Simulation summary

When the reaction HCOOH* → HCO* + OH* on Ir(111) precovered with 1.9 (MeCp) per nm² (1.61 nm² cell) is calculated with r2SCAN+rVV10//rev-vdW-DF2 (remark: the same calculation in rev-vdW-DF2 missed its lab check on clean surfaces' barriers), the forward barrier Ea,fwd, referenced to the adsorbed reactant is 0.22 eV and the reverse activation energy relative to the separately adsorbed products is 0.33 eV.

When the reaction HCOOH* → HCOO* + H* on Ru(0001) precovered with 11.8 F per nm² (1.02 nm² cell) is calculated with rev-vdW-DF2 (remark: this method missed its lab check on clean surfaces' barriers), the forward barrier Ea,fwd, referenced to the adsorbed reactant is 1.71 eV, the reverse activation energy relative to the separately adsorbed products is 0.73 eV, the apparent activation barrier, referenced to the gas-phase reactant is 0.37 eV and the change in apparent activation energy relative to the clean surface, both measured from the gas phase is 0.89 eV.

We ran optB88-vdW//rev-vdW-DF2 on the reaction Rh(acac)(cod)* → Rh(cod)* + acac* on Rh(100) (acac: acetylacetonate, cod: 1,5-cyclooctadiene) (remark: the same calculation in rev-vdW-DF2 missed its lab check) and found that its forward barrier Ea,fwd, referenced to the adsorbed reactant is 0.43 eV and its apparent activation barrier, referenced to the gas-phase reactant is -2.81 eV.

We ran r2SCAN+rVV10//rev-vdW-DF2 on the reaction AlH3(N(CH3)3)* → AlH3* + N(CH3)3* on Al/Ni-terminated NiAl(110) precovered with 2.1 PF3 per nm² (cell cross-section 0.94 nm^2) (remark: the same calculation in rev-vdW-DF2 missed its lab check on clean surfaces' barriers; only an estimate, as no saddle converged) and found that its forward barrier Ea,fwd, referenced to the adsorbed reactant is 0.94 eV and its apparent activation barrier, referenced to the gas-phase reactant is -1.55 eV.

When N(CH3)3 release from AlH3(N(CH3)3)* on Mo(110) precovered with 14.3 Al per nm², leaving AlH3* and N(CH3)3* (cell cross-section 1.12 nm^2) is calculated with RPBE//rev-vdW-DF2, the forward barrier Ea,fwd, referenced to the adsorbed reactant is 0.47 eV and the apparent activation barrier, referenced to the gas-phase reactant is -0.36 eV.